crystal  space group  functional  remark  formation enthalpy [eV per atom]
Nb1 Se10 Sn2 Zr2  No. 156  HSE  doubtful: it includes the strain energy of another functional's geometry  -0.93
Mg1 Pb1 Zn1  No. 194  PET-OMat-S (machine-learned potential)  -  0.05